Task: estimate the rev-vdW-DF2 result for ordered ZrS1.5Se0.5 [P3m1] (cell parameters taken from Sn2S3Se).
Answer: harmonic mean of the directional hole effective masses 0.316 m₀

Q: What does PBEsol give for Pb2ZrSnO6 [I4/m] (at a pressure of 4 GPa)?
A: The harmonic mean of the directional hole effective masses is 0.809 m₀.

Q: What does PBE give for Zr5SiN8 [R-3m] (remark: doubtful)?
A: The harmonic mean of the directional hole effective masses is 0.620 m₀.

Q: What does LDA give for Al2Ge2O5 [P-3m1] (cell parameters taken from Sc2Ge2O5)?
A: The harmonic mean of the directional hole effective masses is 1.065 m₀.

Q: What does GLLB-SC give for ordered Ge0.25Si0.75O2 [C2] (ε_[010] = -0.5%, uniaxial)?
A: The harmonic mean of the directional hole effective masses is 2.835 m₀.

Q: What does mBJ give for InSbSe3 [R3m] (-0.75% biaxial strain in the (0001) plane)?
A: The harmonic mean of the directional hole effective masses is 0.607 m₀.

Task: estimate the LDA result for TaVO5 [P2/m] (at a pressure of 15 GPa).
Answer: harmonic mean of the directional hole effective masses 2.019 m₀

Task: estimate the r2SCAN result for AgScO2 [I41/amd].
Answer: harmonic mean of the directional hole effective masses 1.269 m₀